Computed values

formula & symmetry & case & functional & remark & result \\
\hline
Ta & Im-3m & kink in the step along [1-11] on the (110) surface, unreconstructed, from the vicinal (11 7 -2) surface with kinks 7.6 Å apart and terraces 9.0 Å wide, for the Ta atom with 9 neighbours within 3.41 Å & DFT-PBEsol & - & outward displacement from the bulk position normal to the vicinal surface -0.21 Å; average bond length change relative to bulk -2.5 %; centre of the occupied d band (ε_d − E_F) -1.60 eV \\
silicon carbide & F-43m & (100) surface, slab thickness 19.6 Å, surface cell 1×1, ions relaxed, plane spacing d = 1.09 Å at the cut, as-cut terminations Si and C, Si side, C atom at depth 1.11 Å (outermost atom at 0) & DFT-r2SCAN & may depend on the slab's thickness & outward displacement from the ideal bulk position -0.01 Å; in-plane displacement from the bulk position 0.00 Å; Bader charge -2.72 e; minimum C-Si distance 1.879 Å \\
ruthenium aluminide & Pm-3m & (311) surface, slab thickness 16.2 Å, surface cell 1×1, ions relaxed, plane spacing d = 0.45 Å at the cut, as-cut terminations Ru and Al, Al side, Ru atom at depth 1.10 Å (outermost atom at 0) & DFT-r2SCAN & r2SCAN probably overstates the clean faces' magnetism & outward displacement from the ideal bulk position 0.07 Å; in-plane displacement from the bulk position 0.10 Å; Bader charge -2.07 e; minimum Ru-Al distance 2.441 Å; on-site magnetic moment m 0.12 Bohr magnetons \\
TiN & Fm-3m & open step along [11-2] on the N-ended (111) surface, unreconstructed, one layer high, from the vicinal (243) surface with terraces 8.9 Å wide, second lowest-energy edge termination in PBEsol at midway chemical potentials, whose least coordinated atom is N with 2 neighbours, stoichiometric, for the Ti atom with 5 neighbours within 2.53 Å & DFT-PBEsol & - & outward displacement from the bulk position normal to the vicinal surface 0.12 Å; average bond length change relative to bulk -1.9 %; centre of the occupied d band (ε_d − E_F) -3.16 eV \\
nickel monosilicide & Pnma & (110) surface, MnP-type structure (b < a < c), 16.8 Å slab relaxed in a 1×1 cell, corrugated cut with 0.40 Å interlocking, Si-terminated on both sides, Si atom 1.07 Å below the outermost atom & DFT-r2SCAN & - & outward displacement from the ideal bulk position 0.03 Å; in-plane displacement from the bulk position 0.17 Å; Bader charge 0.66 e; minimum Si-Ni distance 2.197 Å \\
ruthenium(IV) oxide & P4_2/mnm & (100) surface, rutile-type, O atom 2.32 Å beneath the top atom of a 17.9 Å slab with two oxygen-terminated surfaces, cut across a 0.50 Å interlayer gap, geometry optimized in the 1×1 cell & DFT-r2SCAN & - & outward displacement from the ideal bulk position 0.01 Å; in-plane displacement from the bulk position 0.01 Å; Bader charge -0.89 e; minimum O-Ru distance 1.885 Å \\
zirconium mononitride & Fm-3m & (210) surface, Zr atom 0.12 Å beneath the outermost atom of a relaxed 1×1 slab, Zr–N-terminated on both sides, thickness 15.4 Å, interlayer spacing 1.03 Å at the cleavage plane & DFT-r2SCAN & r2SCAN probably overstates the clean faces' magnetism & outward displacement from the ideal bulk position -0.16 Å; in-plane displacement from the bulk position 0.08 Å; Bader charge 1.84 e; minimum Zr-N distance 2.072 Å \\
aluminum nitride & P6_3mc & (11-22) surface, wurtzite structure, 18.4 Å slab, relaxed in the 1×1 cell, a corrugated cut whose sides interlock by 0.31 Å, with Al outermost on one side and N on the other, on the side cut with N outermost, for the N atom 0.94 Å below the outermost atom & DFT-r2SCAN & may depend on the slab's thickness & outward displacement from the ideal bulk position 0.04 Å; in-plane displacement from the bulk position 0.22 Å; Bader charge -2.21 e; minimum N-Al distance 1.784 Å; on-site magnetic moment m 0.15 Bohr magnetons \\
CuPd & Pm-3m & (111) surface, slab thickness 15.5 Å, surface cell 1×1, ions relaxed, plane spacing d = 0.86 Å at the cut, as-cut terminations Cu and Pd, Pd side, Cu atom at depth 2.48 Å (outermost atom at 0) & DFT-r2SCAN & - & outward displacement from the ideal bulk position -0.03 Å; in-plane displacement from the bulk position 0.00 Å; Bader charge 0.27 e; minimum Cu-Pd distance 2.48 Å \\